Simulation summary

When CuAg4Zn5 (#123) is calculated with DFT-r2SCAN, the interband ε2 (0.5 eV) is 42, the interband ε2 (0.75 eV) is 12, the interband ε2 (1 eV) is 3.8, the interband ε2 (1.25 eV) is 1.9, the interband ε2 (1.5 eV) is 1.3 and the interband ε2 (2 eV) is 5.7.
When SrInBi4 (#63) is calculated with r2SCAN+rVV10, the interband ε2 (0.5 eV) is 124, the interband ε2 (0.75 eV) is 68, the interband ε2 (1 eV) is 52, the interband ε2 (1.25 eV) is 38, the interband ε2 (1.5 eV) is 32 and the interband ε2 (2 eV) is 18.